First-principles data

ThOTe(001) (P4/nmm) with a PbClF(001) (P4/nmm) overlayer was studied in r2SCAN+rVV10, where its work of separation (WoS) equals 0.479 J/m2, its minimum atom–atom distance between film and substrate equals 3.40 Å and its interfacial dipole equals 0.204 eV.